First-principles data

| Crystal | Space group | System | Functional | Remark | Result |
|---|---|---|---|---|---|
| wurtzite GaN | P63mc | In on Ga's site next to Zn on Ga's site, charge 0, spin 1/2, about Cs symmetry | HSE06 hybrid DFT | - | spin population summed over all Ga atoms -0.04 electrons; spin population summed over all In atoms 0.00 electrons; spin population summed over all N atoms 0.99 electrons; spin population summed over all Zn atoms 0.04 electrons |
| beta-gallium oxide | - | point defect Sb$_{Ga}$, charge +1, spin 1/2, on the Ga site with 6 O at a mean 2.00 Å, about Cs symmetry | PBEsol on HSE06 geometries | this charge is never the stable one | spin population summed over all Ga atoms 0.11 electrons; spin population summed over all O atoms 0.67 electrons; spin population summed over all Sb atoms 0.23 electrons |